Computed values

| formula | symmetry | functional | result |
|---|---|---|---|
| ordered Ta0.5Nb1.5Ni | Fmm2 | BEEF-vdW | density of states within about 0.2 eV of the Fermi energy 1.180 states/eV per atom |
| vanadium digermanide (VGe2) | I4/mmm | r2SCAN+SOC | density of states within about 0.2 eV of the Fermi energy 0.407 states/eV per atom; ⟨vF⟩ 5.168 10⁵ m/s |